At the PBE level, SnCSi6 [#111] shows a frequency of the lowest Γ-point optical mode (negative values denote imaginary frequencies) of 82.52 cm^-1.
According to PBEsol+SOC, the Ni-Cu-Sn compound Ni2CuSn [#216] has a near-Fermi-level density of states (DOS, window half-width ≈ 0.2 eV) of 0.561 states/eV per atom and an average Fermi velocity of 6.090 10⁵ m/s.